Computed values

r2SCAN+rVV10//rev-vdW-DF2 run on NO* on Hf/N-terminated HfN(100), slab area 1.03 × 10⁻¹⁴ cm² per cell (remark: not checked against measurements; the surface itself rearranges; the program warned about an electronic state; may be too high, as it was run without spin; may be far too high, as forms that rebuild the surface were set aside) finished: mean energy of adsorption per adsorbed species at 8.8 nm⁻² (more negative = stronger binding, zero = unbound) = -2.41 eV
r2SCAN+rVV10 run on (10-10) surface of AlN with one NH2 group on each outermost aluminum atom and one hydrogen atom on each outermost nitrogen atom, reaction N-AlMe2* + NH2 → N-AlMe(CH2)* + NH3 (hydrogen abstraction by a radical; following N-H* + AlMe3 → N-AlMe2* + CH4; the grafted Al is bonded to one N and one NH2 of the surface), simulation box cross-sectional area: 0.93 nm2 (remark: charges from the smooth valence density) finished: AIM charge of the reacting C atom in the transition structure = -0.73 e, AIM charge of the reacting H atom in the transition structure = 0.20 e, AIM charge of the reacting N atom in the transition structure = -0.99 e
r2SCAN+rVV10//rev-vdW-DF2 run on decomposition of surface-bound CHCHCH to surface-bound C2H2 and CH on silicon-terminated CoSi2(111) (remark: not checked against measurements) finished: ΔE_rxn (species adsorbed separately) = 0.56 eV
RPBE run on Au6/Ta(110), most stable configuration found, no reaction with the surface (remark: the same calculation in r2SCAN+rVV10 missed its lab check) finished: energy gain per atom on clustering of isolated adatoms (positive if clustering is favourable) = -0.10 eV, detachment energy of one atom to an isolated adatom = -0.14 eV, E_f/atom, referenced to the bulk metal = -1.12 eV, E_b/n relative to isolated gas-phase atoms (positive = bound) = 3.58 eV, reaction energy for dissociation into adsorbed fragments of 4 and 2 atoms = -0.12 eV, reaction energy for dissociation into adsorbed fragments of 3 and 3 atoms = -0.11 eV
HSE06 ΔSCF on r2SCAN geometries run on a-Ga-Zn-O (cation ratio Ga:Zn = 1:2), O atom (of a hydroxyl; neighbours Zn at 1.97 Å (which has 4 O), Zn at 2.01 Å (5 O), Zn at 2.05 Å (4 O); H at 0.980 Å; 0.98 Å from the defect) at interstitial H (charge +1; as a hydroxyl; nearest metals Zn at 2.3 Å, Zn at 2.4 Å, Ga at 2.5 Å, Zn at 2.5 Å and Zn at 2.6 Å) (remark: a learned potential made the glass; without the cell's charged background, about 0.2 eV higher per unit of positive charge) finished: O 1s core-level shift (CLS) from the mean O binding energy in the pristine film = 1.74 eV
binary-encounter-Bethe (BEB) theory on Hartree-Fock orbitals with an ωB97M-V threshold run on gaseous [AlF3]2, name: aluminium trifluoride dimer (remark: not checked against measurements; its ionization threshold is unsure) finished: total electron ionization cross section at 200 eV = 8.49 Å², total electron ionization cross section at 500 eV = 5.72 Å², total electron ionization cross section at 1000 eV = 3.67 Å²
transition-state theory on HSE06-D3(BJ)//r2SCAN+rVV10 run on hydroxylated α-cristobalite SiO2(101) with 4.9 single silanols per nm², reaction O-SiH2I* + O3 → O-SiHI(OOOH)* (oxidant's insertion; following O-H* + SiH2I2 → O-SiH2I* + HI; the grafted Si is bonded to one O of the surface), slab model with a 1.63 nm² lateral cell (remark: not checked against measurements; one determinant describes ozone poorly) finished: log10 of the gas-surface reaction rate in s⁻¹ per free site at a reactant gas pressure of 1 Torr and 100 °C = 0.8, log10 of the gas-surface reaction rate in s⁻¹ per free site at a reactant gas pressure of 1 Torr and 200 °C = 1.1, log10 of the gas-surface reaction rate in s⁻¹ per free site at a reactant gas pressure of 1 Torr and 300 °C = 1.3, log10 of the gas-surface reaction rate in s⁻¹ per free site at a reactant gas pressure of 1 Torr and 400 °C = 1.5, log10 k_ads→TS (k in s⁻¹) at 100 °C = 10.2
PBEsol run on Σ3 (111)[1-10] symmetric tilt CSL boundary in CsCl-type RuAl with Ru substituted by Si, one solute per 0.62 nm² of boundary area (remark: not checked against measurements; the fracture surfaces are metastable) finished: Δ(2γ_int) per solute atom in the Rice-Wang model, solute at its most stable site on either fracture surface (negative = embrittling) = -1.03 eV
ωB97M-V//ωB97X-D3(BJ) run on bond scission in a free W(CO)2(NH3) molecule to form W(CO)2 and NH3 (remark: not checked against measurements) finished: bond cleavage energy at 0 K = 1.49 eV
r2SCAN+rVV10//rev-vdW-DF2 run on CH2CHCH(ads) → CHCHCH(ads) + H(ads) on the Mo(110) surface (remark: the same calculation in rev-vdW-DF2 missed its lab check) finished: energy barrier for the surface reaction from the adsorbed initial state = 0.40 eV
optB88-vdW//rev-vdW-DF2 run on HCl adsorbed on Si-terminated ZrSi2(021) (axes c < a < b) (remark: the same calculation in rev-vdW-DF2 missed its lab check on binding energies; some starts fell apart, so it may be short-lived) finished: harmonic-oscillator adsorption free energy at 10 Pa, 200 °C = 0.78 eV, harmonic-oscillator adsorption free energy at 10 Pa, 300 °C = 0.99 eV, harmonic-oscillator adsorption free energy at 10 Pa, 400 °C = 1.19 eV
r2SCAN+rVV10 run on hybrid organosilica glass (SiCOH) with CH2 substituted for one in four bridging oxygens (simulation cell Si32C16O48H32), reaction Si-O + NH3 → Si-NH2 + H-O of one molecule with one Si-O bond, pre-reactive complex, one typical scissile bond (1.64 Å), attack at Si bearing 2 O and 2 C, leaving-group O attached to 2 Si, angle at O of 131° (remark: the glass is a bond-switching model) finished: attacked-Si Bader charge = 3.03 e, Bader charge on the leaving O atom = -1.64 e, Bader charge of the nitrogen from the molecule = -1.22 e, Bader charge of the transferred hydrogen = 0.38 e
r2SCAN-D4//ωB97X-D3(BJ) run on dissociation of an isolated WOI molecule into WO and I⁻ upon capture of a free electron (remark: not checked against measurements; a ground state's spin is unsure) finished: thermodynamic threshold energy at 0 K = 0.57 eV
r2SCAN+rVV10 run on MeSO3H adsorbed on bare θ-TaN(0001), ending in Ta, coverage 1.12 per nm², reacted: split into CH3 (on Ta), S (on Ta), 2 × O (on Ta) and OH (on Ta), 1 S-C and 3 S-O bonds opened (remark: this method missed its lab check; the surface is metastable, as it has a lower form; other products may be lower) finished: reaction energy for chemisorption from the gas, with reaction at the surface (negative = exothermic) = -16.46 eV
r2SCAN run on Cu (No. 225), P_Cu center (remark: the same calculation in PBEsol missed its lab check) finished: isotropic elastic dipole (positive for lattice expansion) = 1.4 eV
LDA run on bilayer of H-MoSTe (S-Mo-Te from the bottom) on MoSe2 in AbA BcB stacking, stacking sequence read from the bottom up, capital letters denote anions, lattice-matched by strain (remark: not checked against measurements) finished: theoretical band gap E_g = 0.28 eV
r2SCAN ΔSCF on r2SCAN+rVV10 geometries run on clean W(110), F atom (bonded to 2 W of the surface) of reacted NF3 (split into N (on W) and 3 × F (on W)), areal coverage of 0.88 per square nanometer (remark: its lab check passed, but had no case like this; other products may be lower) finished: BE(F 1s) relative to the Fermi edge with single-line experimental calibration = 684.29 eV
optB88-vdW//r2SCAN+rVV10 run on amorphous HfO2 with 6.7 OH per nm², reaction O-H* + HfCp(NMe2)3 → O-Hf(C5H5)(NMe2)2* + HNMe2 (HfCp(NMe2)3 = (cyclopentadienyl)tris(dimethylamido)hafnium) at a full inhibitor layer of butylphosphonic acid (bound by BuPO3H2 + OH* → PC4H10O3* + H2O; 3.3 per nm²), less one molecule per cell,, 1.19 nm² cell (remark: not checked against measurements; one patch of a glass that a learned potential made) finished: energy change of reaction from isolated reactants to adsorbed products = -1.51 eV, reaction energy from the separated reactants to the separated products = -1.30 eV
HSE06 run on O_i in amorphous In2O3, E_F = E_CBM, μ = ½E(O2) (remark: a learned potential made the glass; not checked against measurements, and a related check on crystals missed) finished: SD of E_form over sites (charge state 0) = 0.27 eV, SD of E_form over sites (charge state -2) = 0.50 eV
r2SCAN run on amorphous oxide with a metal composition of In:Ga:Zn = 1:3:2, Zn atom (bonded to 4 O; 3.49 Å from the defect) at an O vacancy holding one H (charge -1; as H on metal; the missing O was bonded to 1 In, 1 Ga and 2 Zn; nearest metals Zn at 1.4 Å, Ga at 1.6 Å, Zn at 2.3 Å, In at 2.4 Å and Ga at 3.4 Å) (remark: such values missed their lab check; a learned potential made the glass; it may ionize in a larger cell; metals trap two of the electrons, and in HSE06 such forms are almost never as stable as charge +1) finished: ⁶⁷Zn quadrupolar coupling constant C_Q = 19.7 MHz, asymmetry η_Q of the quadrupole coupling tensor = 0.44
PBE0-D3(BJ) run on the gas-phase reaction GeMe3(vinyl) → GeHMe3 + C2H2 (remark: not checked against measurements) finished: single-step enthalpy barrier at 298 K = 345.1 kJ/mol, Δ‡S (one step, 298 K, 1 bar) = 2 J/(mol K)
ωB97X-D3(BJ) run on gaseous MgH(OEt), name: ethoxohydridomagnesium finished: energy of zero-point vibrations = 2.049 eV
CCSD(T)//ωB97X-D3(BJ) run on gaseous Cu(C2H4), name: (ethylene)copper (remark: not checked against measurements) finished: IP_vert = 6.29 eV, adiabatic ionization energy = 5.85 eV, E(neutral) − E(anion) with both at the neutral equilibrium geometry = 0.55 eV, adiabatic electron affinity for forming the anion as weakly bound fragments = 1.09 eV, vertical electron detachment energy of the weakly bound anionic fragment complex = 1.33 eV
r2SCAN run on TiSi2 (No. 70), Al_Si center, a shortest, b intermediate, c longest (remark: not checked against measurements) finished: formation energy relative to the most stable Al site in the extreme Ti-rich limit, where a native defect has zero formation energy = 0.00 eV, formation energy relative to the most stable Al site in the extreme Si-rich limit, where a native defect has zero formation energy = 1.93 eV, formation energy above that of the most favorable Al site, for chemical potentials at the middle of their allowed range = 0.00 eV